At the r²SCAN+U level, olivine LiFePO₄ shows a mean spins with what they induce (Fe) of 4 μB.

At the r²SCAN+U level, Ca₂MnTaO₆ [P1̄, triclinic] shows a mean spins with what they induce (Mn) of 4 μB.